Task: estimate the r2SCAN+D3(BJ)-ATM result for Ga1 In2 N4 Sc1 in C2/m.
Answer: theoretical band gap Eg 1.4 eV

Task: estimate the DFT (LDA) result for Hf1 N4 Ti1 Zr2 in I4/mmm.
Answer: average DOS within approximately ±0.2 eV of the Fermi level 0.359 states/eV per atom

Task: estimate the OFR2 result for C1 Hf1 Se1 Zr1 in P63mc.
Answer: E_f -1.4 eV/atom

Task: estimate the DFT-HSE06 result for Al1 Ga1 P1 Sb1 in R3m.
Answer: theoretical band gap Eg 1.0 eV

Q: What does r2SCAN+rVV10 give for CaAu2F8 in C2/m?
A: The average distance from the Ca site to its 6 nearest neighbors is 2.261 Å.

Q: What does PET-OMat-S (machine-learned potential) give for Ta3NbPd8 in C2/m?
A: The E_f is -0.5 eV/atom.

Q: What does PET-OMAD-S+D3(BJ) (machine-learned potential) give for ordered InSe0.75S0.25 in Cm?
A: The E_f is -0.5 eV/atom.

Task: estimate the DFT-PBEsol result for Bi2 Mg1 Sn2 in Cmc21.
Answer: incompressibility 24 GPa

Task: estimate the DFT-PBEsol result for Al1 Ge1 Mn2 in I4mm (uniaxial [110] strain of +2%) (remark: doubtful: the average over energy may be far from the value at the Fermi level itself, and can even change the other way).
Answer: average DOS within approximately ±0.2 eV of the Fermi level 0.646 states/eV per atom

Task: estimate the PBEsol on HSE06 bands + spin-orbit coupling result for ordered Mg0.75Zn0.25O in I-42m.
Answer: 300 K electron mobility averaged over x, y and z 173.8 cm² V⁻¹ s⁻¹, μn (⊥ c, T = 300 K) 174.4 cm² V⁻¹ s⁻¹ and electron mobility μe in the c direction at 300 K 172.5 cm² V⁻¹ s⁻¹

Q: What does DFT-HSE06 give for Ni1 Si2 V2 in Immm (constrained to the Nb2NiSi2 lattice)?
A: The average DOS within approximately ±0.2 eV of the Fermi level is 0.247 states/eV per atom.

Task: estimate the DFT-r2SCAN result for Pb2SnSTe2 in P3m1 (at 3 GPa).
Answer: cell parameter a 4.370 Å, unit-cell parameter c 10.66 Å, mass per unit volume 7.729 g/cm³, mean distance to the closest neighbouring atom 3.041 Å, shortest Pb–neighbor distance in the first coordination shell 2.965 Å and distance from lead to the furthest atom in its first coordination sphere 3.193 Å